DFT results

formula  symmetry  method  shear modulus [GPa]  Young's modulus [GPa]
AcCdPO  R-3m, No. 166  r2SCAN meta-GGA  38  99
Cu2AuGa8  P4/mmm  r2SCAN meta-GGA  34  89